Calculated properties

crystal; space group; system; theory; remark; formation energy at the VBM for charge state +1 [eV]; formation energy at the VBM for charge state 0 [eV]; formation energy at the VBM for charge state -1 [eV]; formation energy at the VBM for charge state -2 [eV]
C2Cs2O4; P2_1/c, no. 14; C monovacancy, 4e (0.33, 0.61, 0.67), under optimal growth conditions for forming this defect; r²SCAN with HSE06 band edges; further charges may be stable; 2.02; 3.06; 5.74; 10.19